First-principles data

With r²SCAN+rVV10//rev-vdW-DF2, we obtain for the reaction Rh(cod)(Cp)* + O* → Rh(cyclo[CH2CH2CHCHCH2CHCHCH])(Cp)* + OH* on Rh(100) (cod: 1,5-cyclooctadiene) (remark: the same calculation in rev-vdW-DF2 missed its lab check; a lower path, on which other bonds change too, may exist) an E_a relative to separately adsorbed reactants of 1.69 eV.